DFT results

La₃Pt₇Ag₂ (No. 12), neutral Va(Ag), 36-atom cell
functional: DFT (r2SCAN)
density of states N(E) averaged over approximately E_F ± 0.4 eV: 0.505 states/eV per atom

hexagonal ZnIn2S4 (P-3m1), Hg substituting for In (6-fold site), 1 in 12
functional: optB86b-vdW
remark: doubtful: the moment doesn't fit the electron count, so bands are partly filled on this k-mesh
total spin moment per cell: 0.556 Bohr magnetons
largest local spin magnetic moment μ_spin: 0.063 Bohr magnetons

chalcopyrite CuGaS₂, Bi(S), 1 in 16
functional: DFT (r2SCAN)
substitution energy E_sub: 2.98 eV

TiWMoAl₉ (No. 42), neutral Va(Al) (next to 8 Al, 2 Mo and 2 Ti), 36-atom cell, from the pure elements
functional: hybrid DFT (HSE06)
remark: doubtful: it includes the strain energy of another functional's geometry
defect formation enthalpy ΔH_f: 1.29 eV

TiPt₉Pd₂ (No. 123)
functional: hybrid DFT (HSE06)
density of states N(E) averaged over approximately E_F ± 0.4 eV: 0.801 states/eV per atom

Ba₄Au₅Ge₃ (No. 8), neutral Va(Ge) (next to 3 Au), 36-atom cell
functional: optB88-vdW
density of states N(E) averaged over approximately E_F ± 0.4 eV: 0.423 states/eV per atom

Ni₆MnFe₅ (No. 8)
functional: DFT-PBEsol
volume per atom: 10.9 Å3/atom

TiSn₂O₆ (No. 136), F(O) (site 2 of 2), 1 in 24
functional: hybrid DFT (HSE06)
substitution energy E_sub: -0.16 eV

CoAlGe (No. 129)
functional: DFT (LDA)
magnetic moment: 0.15 μ_B/atom

AlN (F-43m), Co substituting for Al, 6.25% Co
functional: DFT (r2SCAN)
total spin moment per cell: 4 Bohr magnetons
largest local spin magnetic moment μ_spin: 2.719 Bohr magnetons

CaZnOS (P63mc), (11-20) surface, 3.7 Å film
functional: DFT-PBEsol
γ_surf: 0.70 J m⁻²

BaSr₂MgSi₂O₈ (No. 164), In(Si), 1 in 6
functional: hybrid DFT (HSE06)
calculated widest band gap in the vicinity of the Fermi level: 2.934 eV
calculated electronic gap between occupied and empty levels: 2.438 eV
total spin moment per cell: 1 Bohr magnetons
largest local spin magnetic moment μ_spin: 0.557 Bohr magnetons